DFT results

Task: estimate the r²SCAN+rVV10 result for C8H14Br2N2O2 in P21/c, monoclinic.
Answer: computed direct band gap 4.45 eV

Q: What does DFT-HSE06 give for YCmS3 in Cmcm, orthorhombic?
A: The computed direct band gap is 2.07 eV and the computed electronic band gap Eg with SOC included is 1.64 eV.

Task: estimate the r²SCAN+rVV10 result for C12H14N4NiO6 in P-1, triclinic.
Answer: computed direct band gap 1.92 eV

Task: estimate the DFT-HSE06 result for Ca2Ge7O16 in P-4b2, tetragonal.
Answer: computed direct band gap 5.08 eV and computed electronic band gap Eg with SOC included 5.06 eV
Experiment gives Ca2Ge7O16 (P-4b2) an optical gap of 5.5 eV (powder, diffuse reflectance).

Task: estimate the DFT-HSE06 result for K2O8P2Pa in P-3, trigonal.
Answer: computed direct band gap 3.35 eV

Task: estimate the DFT-HSE06 result for double perovskite Ba2NaO6Re.
Answer: computed direct band gap 3.35 eV, computed electronic band gap Eg with SOC included 3.28 eV and computed smallest direct gap including spin–orbit coupling (SOC) 3.33 eV

Task: estimate the DFT-HSE06 result for Au2CsP2Rb3 in Pm, monoclinic.
Answer: computed direct band gap 1.41 eV, computed electronic band gap Eg with SOC included 1.34 eV and computed smallest direct gap including spin–orbit coupling (SOC) 1.34 eV

Task: estimate the r²SCAN+rVV10 result for Ba2InS6U in P21/c, monoclinic.
Answer: computed direct band gap 1.10 eV and computed electronic band gap Eg with SOC included 0.98 eV

Task: estimate the DFT-HSE06 result for F4FeLi in C2/c, monoclinic.
Answer: computed direct band gap 5.30 eV

Q: What does r²SCAN+U+rVV10 give for K2NaMnCl6 in I4/m?
A: The computed direct band gap is 0.90 eV.

Task: estimate the DFT-HSE06 result for PbSn(AsO4)2 in C2/m.
Answer: computed direct band gap 4.76 eV, computed electronic band gap Eg with SOC included 4.32 eV and computed smallest direct gap including spin–orbit coupling (SOC) 4.65 eV

Task: estimate the DFT-r2SCAN result for F6K2Te in P42/mnm, tetragonal.
Answer: computed direct band gap 4.61 eV and computed electronic band gap Eg with SOC included 4.39 eV

Q: What does DFT-HSE06 give for Nb2PtRuSn2 in I-42d, tetragonal?
A: The computed direct band gap is 1.23 eV, the computed electronic band gap Eg with SOC included is 1.12 eV and the computed smallest direct gap including spin–orbit coupling (SOC) is 1.21 eV.

Task: estimate the DFT-HSE06 result for C18H38FeN14Ni in P-1, triclinic.
Answer: computed direct band gap 5.35 eV

Q: What does r²SCAN+rVV10 give for CdCl6RbSm in P-31c, trigonal (remark: 4f levels left out)?
A: The computed direct band gap is 4.84 eV.

Q: What does DFT-HSE06 give for Cu2Na2Se4Th in C2/m, monoclinic?
A: The computed direct band gap is 1.50 eV, the computed electronic band gap Eg with SOC included is 1.49 eV and the computed smallest direct gap including spin–orbit coupling (SOC) is 1.49 eV.

Task: estimate the r²SCAN+rVV10 result for H14SiC4N2F6 in P-1.
Answer: computed direct band gap 7.97 eV

Q: What does r²SCAN+rVV10 give for AlInTe4Zn in I-4, tetragonal?
A: The computed direct band gap is 1.80 eV and the computed electronic band gap Eg with SOC included is 1.24 eV.

Task: estimate the r²SCAN+rVV10 result for K3LaNd2Te6 in C2/m, monoclinic (remark: 4f levels left out).
Answer: computed direct band gap 2.10 eV, computed electronic band gap Eg with SOC included 1.37 eV and computed smallest direct gap including spin–orbit coupling (SOC) 1.97 eV

Q: What does DFT-HSE06 give for Rb4S13Tc6 in C2/c, monoclinic?
A: The computed direct band gap is 1.70 eV and the computed electronic band gap Eg with SOC included is 1.69 eV.

Q: What does DFT-HSE06 give for AgF4Mg in P21/c, monoclinic?
A: The computed direct band gap is 2.84 eV.

Task: estimate the DFT-HSE06 result for GaO3Sb in Pcca, orthorhombic.
Answer: computed direct band gap 2.69 eV, computed electronic band gap Eg with SOC included 2.68 eV and computed smallest direct gap including spin–orbit coupling (SOC) 2.68 eV

Task: estimate the DFT-HSE06 result for Na2NpGeTe4 in P2/m.
Answer: computed direct band gap 0.76 eV

Task: estimate the DFT-HSE06 result for CoO6U2 in P321, trigonal.
Answer: computed direct band gap 3.62 eV

Task: estimate the DFT-HSE06 result for Br7Cd2Cs2Tl in I4/mmm, tetragonal.
Answer: computed direct band gap 3.26 eV, computed electronic band gap Eg with SOC included 2.64 eV and computed smallest direct gap including spin–orbit coupling (SOC) 3.09 eV

Q: What does DFT-HSE06 give for CsNF6 in R-3m?
A: The computed direct band gap is 4.68 eV and the computed electronic band gap Eg with SOC included is 4.52 eV.

Q: What does DFT-HSE06 give for InNa3O6Y2 in C2/m, monoclinic?
A: The computed direct band gap is 4.90 eV and the computed electronic band gap Eg with SOC included is 4.76 eV.

Task: estimate the DFT-HSE06 result for C22H20N2O3 in P1, triclinic.
Answer: computed direct band gap 3.16 eV and computed electronic band gap Eg with SOC included 3.16 eV

Q: What does GW (G₀W₀@r²SCAN) give for barium thiocyanate in C2/c, monoclinic?
A: The computed direct band gap is 6.70 eV, the quasiparticle residue at the top of the valence band is 0.79, the CBM quasiparticle weight Z is 0.82, the computed electronic band gap Eg with SOC included is 6.69 eV and the computed smallest direct gap including spin–orbit coupling (SOC) is 6.71 eV.

Q: What does DFT-HSE06 give for C6H10BF4N3O2 in P21, monoclinic?
A: The computed direct band gap is 5.97 eV and the computed electronic band gap Eg with SOC included is 5.97 eV.

Task: estimate the DFT-HSE06 result for Li2PbTiO4 in Pmn21.
Answer: computed direct band gap 4.64 eV, computed electronic band gap Eg with SOC included 4.14 eV and computed smallest direct gap including spin–orbit coupling (SOC) 4.23 eV

Q: What does DFT-HSE06 give for NiS4Ti2 in C2/m, monoclinic?
A: The computed direct band gap is 0.66 eV.